formula & symmetry & system & method & result \\
\hline
MoSeTe & P$\bar{3}$m1 & neutral molybdenum on the selenium site (Mo$_{\mathrm{Se}}$), under +1.2% of biaxial strain in the (0001) plane (on the ordered crystal's own axes), 24-atom cell, from the pure elements & rev-vdW-DF2 & E$_{form}$ 4.7 eV \\
Pt5S2Se8 & C2/m & sheet, 2 layers & r2SCAN meta-GGA & ionization potential 5.1 eV \\
Ga$_3$Pt$_2$ & P$\bar{3}$m1 & cadmium on the gallium site (Cd$_{\mathrm{Ga}}$) (6-fold site), 3.7% Cd & DFT (PBEsol) & density of states N(E) averaged over approximately E$_F$ ± 0.4 eV 0.235 states/eV per atom \\
HfZrTi2O8 & I-4m2 & neutral Ti vacancy (site 2 of 2), 36-atom cell & DFT (PBEsol) & total spin magnetic moment of the cell 3.999 μ_B; largest local spin magnetic moment μ$_{spin}$ 0.611 μ_B \\